First-principles data

an SnS-type monolayer of SnSe, at -4% biaxial strain, uniform polarization reversal at fixed lattice, at the transition state | r2SCAN+rVV10 (remark: not checked against measurements) | shortest tin–selenium distance for 5-coordinate tin 2.69 Å | largest Sn-Se separation within the 5-atom coordination shell of Sn 3.02 Å